Computed values

Compound	Space group	Functional	States at the Fermi level per eV per atom of its element (Hg 5d)	States at the Fermi level per eV per atom of its element (As 4s)	States at the Fermi level per eV per atom of its element (As 4p)	States at the Fermi level per eV per atom of its element (I 5p)	States at the Fermi level per eV per atom of its element (Cl 3p)
Hg6As2ICl2	No. 2	r2SCAN+rVV10	0.005	0.013	0.085	0.021	0.005